Calculated properties

We ran HSE06 on r2SCAN+rVV10 geometries on monoclinic (P21/c) Hf0.5Zr0.5O2 with Sr on 3.12% of the cation sites and compensating vacancies on 1.56% of the O sites (clamped to the polar phase's (001) plane at +2% biaxial strain, in its own lowest orientation, one quasi-random Zr16Hf15SrO63 cell) (remark: not checked against measurements) and found that its highest filled level relative to the polar Pca21 film's (aligned at the anions) is 0.03 eV and its lowest empty level relative to the polar Pca21 film's (aligned at the anions) is 0.34 eV. We ran DD-r2SCAN on the Ga<sub>Zn</sub>-O<sub>i</sub> complex in monoclinic InGaZnO<sub>4</sub> [P2/m, No. 10] (cation-ordered structure, total magnetic moment 0 μB for q = +1 and 1 μB for q = 0, metastable configuration at q = +1) (remark: a lower electronic state was found; one charge is never the lowest (negative U); the pair isn't bound at some charges; from an extrapolated curve; such values missed their lab check) and found that its relaxation energy (charge 0, from the geometry of charge +1) is 4.62 eV.